Computed values

- Mg_Al at the Σ5 (310)[001] STGB of CsCl-type RuAl, 0.84 nm² per solute atom: DFT-r2SCAN (remark: not checked against measurements) solute binding energy at the most stable site relative to a substitutional site in bulk RuAl, negative if bound -1.07 eV